DFT-PBEsol gives Na₂ZnSnS₄ (space group I4̄2m, tetragonal) a volume of 24.5 Å³/atom.
DFT (r2SCAN) gives MoWPt₆Cu₄ (space group I4/mmm, tetragonal) a volume of 14.1 Å³/atom.
DFT (r2SCAN) predicts that Ca substituting for Sr in SrRuIr2Ga4 (space group R-3m) (1 in 4) has an electronic density of states near the Fermi level (within about 0.4 eV) of 0.355 states/eV per atom.
DFT-PBEsol gives SrCaCu2As2 (space group P-3m1) a volume of 20.4 Å³/atom.
MS-PBEl gives a neutral aluminum monovacancy in Ti₂WAl (space group P4/mmm, tetragonal) (supercell of 32 atoms) an electronic density of states near the Fermi level (within about 0.4 eV) of 0.740 states/eV per atom.
AM05 gives the (112̄0) surface of SrAu₃ (space group R3̄m, rhombohedral) (d_slab = 7.0 Å) a surface energy per unit area of 1.02 J/m².
r2SCAN+SOC gives a neutral native gold interstitial in BaCaAu₁₀ (space group Pmmm, orthorhombic) (supercell of 24 atoms) an electronic density of states near the Fermi level (within about 0.4 eV) of 0.332 states/eV per atom.
DFT-PBEsol predicts that VCo4Al5 (space group P4/mmm) has an electronic density of states near the Fermi level (within about 0.2 eV) of 0.479 states/eV per atom.